DFT results

Ti<sub>5</sub>O<sub>6</sub> (010) surface (Cm, #8), on: cation by r2SCAN+U => energy change upon CO adsorption on a metal or metalloid ion -2.44 eV, energy change upon H<sub>2</sub>O adsorption on a metal or metalloid ion -1.28 eV, relative energy of adsorption ΔE<sub>ad</sub>(CO) − ΔE<sub>ad</sub>(H<sub>2</sub>O) at a surface metal or metalloid ion -1.16 eV
Cu<sub>2</sub>NiMn<sub>3</sub>O<sub>8</sub> (100) surface (P4<sub>3</sub>32, #212), on: cation by r2SCAN+U => energy change upon CO adsorption on a metal or metalloid ion -1.03 eV, energy change upon H<sub>2</sub>O adsorption on a metal or metalloid ion -0.71 eV, relative energy of adsorption ΔE<sub>ad</sub>(CO) − ΔE<sub>ad</sub>(H<sub>2</sub>O) at a surface metal or metalloid ion -0.33 eV